| Formula | Space group | Case | Theory | Result |
|---|---|---|---|---|
| CaY2Ta2O9 | I4/mmm, #139 | at 4 GPa | DFT (r2SCAN) | lattice constant a 3.867 Å; lattice constant c 24.19 Å; density 6.645 g/cm³; mean distance to the nearest neighbour 2.061 Å; mean distance from the Ca site to its 12 nearest neighbours 2.687 Å |
| SnHgSe2 | - | isolated sheet | DFT (r2SCAN) | lattice constant a 3.960 Å; lattice constant b 11.22 Å; mean distance to the nearest neighbour 2.612 Å; height between the outermost atoms 3.485 Å |
| Ti2SSe2Te | P3m1 | +1.5% biaxial strain in the (0001) plane | rev-vdW-DF2 | lattice constant a 3.535 Å; lattice constant c 12.83 Å; density 4.946 g/cm³; mean distance to the nearest neighbour 2.574 Å; shortest distance from Te to its first shell of neighbours 2.816 Å; longest distance from Te to its first shell of neighbours 2.816 Å |
| ordered In0.5Ga0.5P0.5Sb0.5 | Pmm2, #25 | - | DFT-PBEsol | lattice constant a 4.185 Å; lattice constant b 4.251 Å; lattice constant c 6.035 Å; density 5.217 g/cm³; mean distance to the nearest neighbour 2.518 Å |